Simulation summary

formula  functional  remark  result
Fe single atom + 2 V_Se (adjacent, both top layer) in free-standing 1H-WSe2 monolayer  r2SCAN+rVV10  this method missed its lab check  binding strength at the deepest site, measured from the isolated atom (positive if bound) 4.00 eV; ΔETS for atom permeation, referenced to the gas-phase atom -1.05 eV; lowest-energy-site energy with respect to bulk iron 0.89 eV; energy at the through-sheet saddle point with respect to bulk iron 3.84 eV; energy at the most stable site relative to an adatom on the pristine sheet -2.71 eV; saddle-point energy for permeation through the sheet, relative to an adatom on the pristine sheet 0.24 eV
one nickel atom on an unsupported 1H-MoS2 monolayer with two neighbouring columns of sulfur removed  RPBE on r2SCAN+rVV10 geometries  the same calculation in r2SCAN+rVV10 missed its lab check  binding strength at the deepest site, measured from the isolated atom (positive if bound) 3.52 eV; ΔETS for atom permeation, referenced to the gas-phase atom -1.74 eV; energy at the most stable site relative to an adatom on the pristine sheet -0.87 eV; saddle-point energy for permeation through the sheet, relative to an adatom on the pristine sheet 0.91 eV